Calculated properties

formula	symmetry	system	functional	remark	formation energy E_f [eV]
hexagonal GaSc5N6	P-6m2, #187	neutral vacant scandium site (Va(Sc)) (site 2 of 3), 36-atom cell, from the pure elements	r²SCAN	-	10.49
tetragonal strontium gallium tantalate	I4/m, #87	neutral vacant oxygen site (Va(O)) (6-fold site), 30-atom cell, from the pure elements	LAK	doubtful: it includes the strain energy of another functional's geometry	6.27
CoP3	Im-3	neutral Co vacancy, 32-atom cell, Co-rich	GGA-PBEsol	-	5.12
monoclinic InGaAl2O6	Cm, #8	neutral vacant aluminum site (Va(Al)) (6-fold site), 30-atom cell, from the pure elements	LDA	doubtful: it includes the strain energy of another functional's geometry	12.54
MgZnO2	P3m1	neutral Mg interstitial, 32-atom cell, from the pure elements	PET-MAD-S 1.6 (machine-learned potential)	-	2.23
tetragonal SnSi4C5	I-4m2, #119	neutral silicon-on-carbon antisite (Si(C)) (site 3 of 3), 50-atom cell, from the pure elements	PET-OMat-S (machine-learned potential)	-	2.77
rhombohedral Mg3Zn4O7	R3m, #160	neutral vacant oxygen site (Va(O)) (site 4 of 7), 42-atom cell, from the pure elements	SevenNet-0+D3(BJ) (machine-learned potential)	-	6.10
inverse spinel cadmium indate	Imma, #74	neutral interstitial oxygen (O(i)), 28-atom cell, from the pure elements	SevenNet-0 (machine-learned potential)	-	1.55
ε-nickel nitride	-	neutral interstitial nitrogen (N(i)), 24-atom cell, Ni-rich	LDA	doubtful: it includes the strain energy of another functional's geometry	1.56
rhombohedral strontium disilicide	R-3m, #166	neutral vacant silicon site (Va(Si)), 36-atom cell, Si-rich	GGA-PBE	doubtful: it includes the strain energy of another functional's geometry	2.44
monoclinic GaAlAsSb	Pm, #6	neutral arsenic-on-antimony antisite (As(Sb)) (site 3 of 4), 32-atom cell, from the pure elements	PET-OMat-S (machine-learned potential)	-	-0.35
monoclinic Ge5Si7	Cm, #8	neutral vacant germanium site (Va(Ge)) (site 2 of 5), 24-atom cell, Ge-rich	SevenNet-0 (machine-learned potential)	-	2.08
monoclinic CdZn4S4Se	Cm, #8	neutral vacant zinc site (Va(Zn)) (site 1 of 4), 30-atom cell, from the pure elements	LDA	doubtful: it includes the strain energy of another functional's geometry	3.50
HfSnO4	Cmmm	neutral Sn vacancy, under +1.6% of biaxial strain in the (100) plane ({110} on the underlying tetragonal axes), 24-atom cell, from the pure elements	GGA-PBE	-	11.08
trigonal diplatinum silicide	P31m, #157	neutral silicon-on-platinum antisite (Si(Pt)) (4-fold site), 27-atom cell, Pt-rich	GGA-PBEsol	-	4.26
rhombohedral Sb2Se2Te	R3m, #160	neutral interstitial antimony (Sb(i)), 35-atom cell, from the pure elements	optB88-vdW	doubtful: it includes the strain energy of another functional's geometry	3.61